DFT results

formula, case, method, remark, result
short-circuited RuAl/KNbO3/RuAl (001) heterostructure with Ru-terminated RuAl and with KNbO3 in the tetragonal P4mm phase, "film: 17 cation layers, termination: KO, electrodes: RuAl (CsCl prototype) strained to the film, model: abrupt single-domain", LDA on r²SCAN+rVV10 geometries, "the same calculation in HSE06 missed its lab check; the electrode is strained by up to 5.8%; sensitive to the k-mesh; carriers spilled into the film in r2SCAN+rVV10, so barriers and fields reflect a pinned band edge, not the interface", φBn at the interface where P points from the electrode into the film 0.01 eV; EC − EF at the interface that the polarisation points towards -0.35 eV; p-type Schottky barrier with polarisation pointing away from the interface 1.51 eV; p-type Schottky barrier with polarisation pointing towards the interface 1.88 eV
gaseous WH(C2H5)Cp2, -, ωB97X-D3(BJ), -, μ 1.84 D
bare Ir(111), "surface Ir atom (bonded to 9 Ir, and to Si of the adsorbate; level with the adsorbate-free surface's top heavy atom; one of 2 alike) beside reacted SiBr4 (split into Br2Si (on Ir) and 2 × Br (on Ir)), coverage 0.98 per nm²", PBEsol ΔSCF on r²SCAN+rVV10 geometries, "its lab check passed, but had no case like this; other products may be lower", binding energy Eb of the iridium 4f7/2 level with respect to the Fermi energy after calibration to one experimental line 60.41 eV; Ir 4f7/2 relative binding energy (substrate line set to zero) -0.39 eV
gaseous CHCl⁺, "doublet, cation of: chloromethylene", ωB97X-D3(BJ), -, zero-point energy 0.321 eV
reaction B(OH)3(g) → B(OH)2(g) + OH(g), -, r²SCAN-D4//ωB97X-D3(BJ), not checked against measurements, bond cleavage energy at 0 K 6.03 eV
monoclinic HfO2(010) between W(110) electrodes, model's 45 W atoms bonded to 14 W in the electrode in a stack, PBEsol on r²SCAN geometries, atoms' shifts narrowly missed their lab check; one small model of the interface, "mean initial-state W 4f binding energy shift relative to the electrode-interior average -0.01 eV; minimum W 4f initial-state CLS with respect to the average line position in the electrode interior -0.09 eV; highest W 4f binding energy shift in the initial-state approximation, relative to the average binding energy in the electrode interior 0.08 eV"
gas-phase dissociative electron attachment e⁻ + PbMe2 → PbMe + CH3⁻, -, ωB97M-V//ωB97X-D3(BJ), not checked against measurements, thermodynamic threshold (T = 0 K) 1.83 eV
hydroxyl-covered monoclinic HfO2(-111) with OH densities of 2.3 nm⁻² (terminal) and 2.3 nm⁻² (bridging), "surface O atom (bonded to Hf, and to Hf of the adsorbate; 0.3 Å above the adsorbate-free surface's top heavy atom) beside the adsorbed product of the step O-H* + O-Hf(NMe2)3* → (O)2Hf(NMe2)2* + HNMe2 (earlier: Hf(NMe2)4 binds at O-H and loses NMe2 as HNMe2), surface coverage 0.76 nm⁻²", HSE06 ΔSCF on r²SCAN+rVV10 geometries, "its lab check passed, but had no case like this; the product may have lower forms", binding energy Eb of the oxygen 1s level with respect to the vacuum level of the surface without adsorbates (calibrated to one measured line) 533.93 eV; O 1s relative binding energy (substrate line set to zero) -1.26 eV
"W(CO)6 adsorbed on bare α-quartz SiO2(0001), closed by siloxane bridges", "coverage 0.70 per nm², intact", r²SCAN+rVV10, -, "distortion energy of the surface on adsorption 0.00 eV; adsorbate preparation energy 0.01 eV; interaction energy between the distorted adsorbate and distorted surface -0.38 eV; E_ads,nl (nonlocal dispersion part of the adsorption energy) -0.28 eV"
a shorted capacitor of wurtzite Al0.67Sc0.33N (0001) between Au(111) electrodes, "8 cation planes thick, ordered alloy with zigzag chains of the rarer cation, fcc Au strained to fit the film, abrupt single-domain model, at the interface that the polarization points away from", r²SCAN+rVV10, not checked against measurements; an electrode reconstructed, d_int (last cation plane of the film to first plane of the electrode) 2.74 Å; rumpling of the electrode's first atomic plane 0.42 Å; areal Bader charge density of the nearer half of the electrode 1.01 e/nm²; average net Bader charge of the outermost N in the film -1.90 e; maximum N–cation rumpling at the film's termination (positive for N outward) 0.56 Å
amorphous In-Ga-Zn oxide (In:Ga:Zn = 1:2:1), "O atom (bonded to 2 In and 1 Ga; 2.92 Å from the defect) at interstitial H (charge -1; as H on metal; nearest metals Ga at 1.6 Å, Ga at 2.4 Å, Ga at 2.7 Å, Ga at 2.8 Å and Zn at 3.4 Å)", r2SCAN, "not checked against measurements; a learned potential made the glass; usually not the lowest form at this charge; without the cell's charged background, about 0.2 eV higher per unit of positive charge; with the core hole its sign may differ", "initial-state O 1s core-level shift (CLS) from the mean O binding energy in the defect-free film -0.07 eV; initial-state contribution to the O 1s binding energy shift, referenced to the same atom with no defect present -0.54 eV"
amorphous Si3N4 with 4.3 NH2 and 4.3 NH per 100 Å² of surface, "reaction [C6H5S]* + MoCl5 → Cl* + [C6H5S]MoCl4 at a full inhibitor layer of benzenethiol (bound by PhSH + NH2* → C6H5S* + NH3; 3.4 per nm²), less one molecule per cell,, in-plane cell area 1.16 nm², pressure of the gas 10 Pa", transition-state theory on HSE06-D3(BJ)//r²SCAN+rVV10, "not checked against measurements; from a constrained structure, not a true saddle; its edge-sharing tetrahedra may be unusually reactive; one patch of a glass that a learned potential made; the slab has a lower form; with estimated vibrations", log10(k/s⁻¹) from the adsorbed state at 400 °C -3.8